First-principles data

Calculations on Cd substituting for V in C15 TaV2 (space group Fd-3m) (1 in 16) with r²SCAN yield a density of states within about 0.4 eV of the Fermi energy of 0.851 states/eV per atom.